DFT results

monoclinic zirconia (space group P2$_{1}$/c, No. 14), $\mathrm{Zn_{Zr}}$ defect, charge -1, spin 1/2, about C1 symmetry, nucleus: Zr with 7 O at 2.06 to 2.28 Å, 2.13 Å from the atom with the most spin by PBEsol on HSE06 geometries (remark: this charge is never the stable one) => ⁹¹Zr quadrupole coupling constant C$_{Q}$ 17.4 MHz, Voronoi spin population of the atom -0.008 electrons